DFT results

crystal & space group & functional & remark & result \\
\hline
monoclinic CdAsI & #11 & r2SCAN+D3(BJ) & - & density of states N(E) averaged over approximately E_F ± 0.2 eV 0.178 states/eV per atom \\
monoclinic FeCo2Pt5Ni2 & #10 & PBEsol+SOC & - & density of states N(E) averaged over approximately E_F ± 0.2 eV 1.132 states/eV per atom; highest spin magnetic moment among all atomic sites 2.893 μB; maximum absolute local orbital moment 0.082 μB \\
monoclinic ordered Ba1.5Sr0.5MnO3 & #5 & DFT-r2SCAN & - & average volume per atom 16.7 Å^3/atom \\
orthorhombic ordered CsCaP0.5As0.5 & #51 & BEEF-vdW & doubtful: it includes the strain energy of another functional's geometry & relative energy E_rel (reference: P4mm ordering) -1.182 meV atom⁻¹ \\